{"compound": "ordered Hf₀.₅Zr₀.₅O₂", "space_group": "#7", "system": "La–N defect pair (La_Hf–N_O), C1-symmetry defect of charge 0 at a 4-fold coordinated oxygen site, polar orthorhombic structure with alternating (001) layers of hafnium and zirconium", "method": "RPBE at r2SCAN's lattice", "bond length N-O (at the defect) [Å]": 1.526}